Calculated properties

PbSn3Cl4I4 (P1, No. 1) / r²SCAN+rVV10 (remark: doubtful) / hole mass (harmonic mean over directions): 1.922 m_e
magnesium boron nitride (P63/m, No. 176) / DFT (PBEsol) / hole mass (harmonic mean over directions): 1.955 m_e / shear modulus (Hill average): 91.96 GPa / Young's modulus (Hill average): 226.1 GPa / elastic constant C11: 288.6 GPa / elastic constant C12: 64.73 GPa
Ti4PbO9 (C2, No. 5) / DFT-LDA / hole mass (harmonic mean over directions): 2.743 m_e
Zn3Hg2S4Se (Imm2, No. 44) / DFT (PBEsol) / hole mass (harmonic mean over directions): 0.178 m_e / shear modulus (Hill average): 23.96 GPa / Young's modulus (Hill average): 64.36 GPa / Poisson's ratio (Hill average): 0.343 / longitudinal speed of sound in a polycrystal: 4.072 km/s
InCsSe (Cmcm, No. 63) / HISS (remark: doubtful: the gap is so narrow that the bands may be inverted) / hole mass (harmonic mean over directions): 0.115 m_e
IrAgRb2Cl6 (P-3m1, No. 164) / DFT (r2SCAN) / hole mass (harmonic mean over directions): 2.024 m_e
TaAlSrBaO6 (F-43m, No. 216) / DFT-LDA (remark: doubtful) / hole mass (harmonic mean over directions): 1.121 m_e
Ga2Al2CaO7 (P-1, No. 2) / DFT (r2SCAN) (remark: doubtful) / hole mass (harmonic mean over directions): 1.801 m_e
bismuth niobate (Cmc21, No. 36) / MGGAC / hole mass (harmonic mean over directions): 1.750 m_e
ReBa2AgO6 (Fm-3m, No. 225) / DFT (PBEsol) (remark: doubtful) / hole mass (harmonic mean over directions): 0.619 m_e
ZnMgNa2Cs2O4 (C2, No. 5) / DFT (r2SCAN) (remark: doubtful) / hole mass (harmonic mean over directions): 2.121 m_e
In2MgGeN4 (I-42m, No. 121) / DFT (r2SCAN) / hole mass (harmonic mean over directions): 0.338 m_e
ZnBa4O5 (I4, No. 79) / DFT (PBEsol) / hole mass (harmonic mean over directions): 1.441 m_e
Ag2Sc2Ba2S4TeSe (Amm2, No. 38) / r²SCAN+D3(BJ) (remark: doubtful) / hole mass (harmonic mean over directions): 0.612 m_e
Mg3CdSe2Te2 (R3m) / DFT (r2SCAN) / hole mass (harmonic mean over directions): 0.462 m_e
CaCuN (P42/mmc) / TASK (remark: doubtful) / hole mass (harmonic mean over directions): 1.542 m_e